HSE06 gives Bi on Zr's site in monoclinic ZrO2 (P21/c) (net spin 1 μB at charge 0 and 0 μB at charge -1) (remark: one charge is never the lowest (negative U); such values missed their lab check) a lattice relaxation energy in charge state 0, starting from the relaxed structure of charge state -1 of 0.85 eV, an electron–phonon coupling strength (Huang–Rhys factor) in charge state 0, from the geometry of charge state -1 of 14, an effective vibrational energy ħΩ of the charge 0 state along the 0/-1 configuration coordinate of 54 meV, a lattice relaxation energy in charge state -1, starting from the relaxed structure of charge state 0 of 0.93 eV, an electron–phonon coupling strength (Huang–Rhys factor) in charge state -1, from the geometry of charge state 0 of 15 and an effective vibrational energy ħΩ of the charge -1 state along the 0/-1 configuration coordinate of 54 meV.
HSE06 gives Co<sub>B</sub> in c-boron nitride (total spin moment of 1 μB in the +1 charge state and 2 μB in the 0 charge state) (remark: such values missed their lab check) a lattice relaxation energy in charge state +1, starting from the relaxed structure of charge state 0 of 0.48 eV, an electron–phonon coupling strength (Huang–Rhys factor) in charge state +1, from the geometry of charge state 0 of 5.6, an effective vibrational energy ħΩ of the charge +1 state along the +1/0 configuration coordinate of 70 meV, a lattice relaxation energy in charge state 0, starting from the relaxed structure of charge state +1 of 0.52 eV, an electron–phonon coupling strength (Huang–Rhys factor) in charge state 0, from the geometry of charge state +1 of 5.9 and an effective vibrational energy ħΩ of the charge 0 state along the +1/0 configuration coordinate of 75 meV.